Computed values

Task: estimate the r2SCAN result for B trapped at a vacancy of Nb in Nb4N3 (I4/mmm) (the lowest of the inequivalent Nb sites, B next to 5 Nb).
Answer: minimum B-Nb distance 2.21 Å and distance from B to the nearest ideal Nb lattice site (vacant) 1.92 Å